Computed values

Formula & Symmetry & Case & Method & Remark & Electron affinity (EA) [eV] & observed \\
\hline
GeSiO4 & C2221 & (110) surface, 15.0 Å film & HSE06@PBE & - & 3.53 & - \\
rhombohedral Hg3Zn2Se2Te3 & R3m, #160 & (11-20) face, 4.5 Å thick film & DFT-LDA & - & 3.73 & - \\
rhombohedral bismuth antimonide & R3m, #160 & (11-20) face, 11.1 Å thick film & DFT (PBEsol) & - & 4.33 & - \\
orthorhombic ZnBi & Pbca, #61 & (001) face, 4.1 Å thick film & DFT-LDA & - & 3.72 & - \\
monoclinic SnGeBr2I2 & P2/m, #10 & 2D slab, layer count 3 & r2SCAN+rVV10 & - & 4.14 & - \\
orthorhombic InGaAlAs3 & Imm2, #44 & (100) face, 4.1 Å thick film & DFT (PBEsol) & - & 3.76 & - \\
rhombohedral Cd2SSe & R3m, #160 & (11-20) face, 8.4 Å thick film & DFT (PBEsol) & - & 4.34 & - \\
tetragonal In3P2As & I-4m2, #119 & (100) face, 8.5 Å thick film & DFT (PBE) & - & 4.06 & - \\
wurtzite aluminum antimonide & - & (10-10) face, 11.3 Å thick film & PBE0@PBE & - & 3.24 & AlSb (zincblende, F-43m): electron affinity = 3.65 eV \\
Sc4InN5 & Immm & (010) surface, 9.0 Å film & HSE06 hybrid DFT & - & 2.57 & - \\
orthorhombic Ga3PAsSb & Imm2, #44 & (100) face, 10.1 Å thick film & DFT (PBE) & - & 4.11 & - \\
Al3Se2S & - & 2D slab & PBEsol+D3(BJ) & - & 4.00 & - \\
In2SbBi & R3m & (11-20) surface, 9.5 Å film & DFT (PBE) & - & 3.95 & - \\
tetragonal PbSnO2 & P4/nmm, #129 & 2D slab, layer count 3 & DFT-LDA & doubtful & 2.78 & - \\
WSeTe & - & Bi on the W site in a sheet, 1 of 12 replaced & r2SCAN meta-GGA & - & 4.59 & - \\
rhombohedral HgZnTe2 & R3m, #160 & (11-20) face, 6.8 Å thick film & DFT (PBE) & - & 4.10 & - \\
silica & - & thin (001)-oriented layer, ≈8-Å-thick layer & r2SCAN meta-GGA & - & 4.05 & - \\
β-mercury sulfide & - & (110) face, 10.4 Å thick film & DFT (PBEsol) & - & 5.01 & - \\
1T-HfS2 & P-3m1 & sheet, 2 layers & optB88-vdW & - & 5.38 & - \\
4H-silicon carbide & - & (10-10) face, H-passivated thin film, t = 10.7 Å & DFT (PBE) & - & 2.42 & - \\
trigonal tellurium & P3_121, #152 & (10-11) face, 9.5 Å thick film & r2SCAN meta-GGA & - & 4.47 & Te (P3121): electron affinity = 4.6 eV \\
TlF-I & P4/nmm & sheet, 1 layer & rev-vdW-DF2 & - & 2.32 & - \\
c-silicon & - & (001) face, H-passivated thin film, t = 4.1 Å & DFT-LDA & - & 3.65 & - \\
rhombohedral Ga2GeTe & R3m, #160 & (11-20) face, 4.2 Å thick film & DFT-LDA & - & 4.13 & - \\
hexagonal lanthanum oxysulfide & - & (11-20) face, 8.1 Å thick film & PBE+D3 & - & 1.61 & - \\
Al2GaP2As & P3m1 & (11-20) surface, 5.9 Å film & DFT (PBEsol) & - & 5.17 & - \\
orthorhombic Ba2PtH6 & Cmce, #64 & (110) face, 8.2 Å thick film & AM05 & - & 1.32 & - \\
PbCl2-type barium chloride & - & (010) face, 4.7 Å thick film & PBE0@PBE & - & 1.30 & - \\
B1 sodium fluoride & - & (001) face, 9.0 Å thick film & HSE06@PBE & - & 0.82 & - \\
MgV2O6 & C2/m & (010) surface, 3.5 Å film & DFT (PBEsol) & - & 4.90 & - \\
chalcopyrite AgGaS2 & I-42d & (110) surface, 6.0 Å film & r2SCAN+D4 & - & 3.80 & - \\
trigonal Na3Li3Sb2 & P3m1, #156 & (11-20) face, 5.1 Å thick film & DFT (PBE) & - & 2.03 & - \\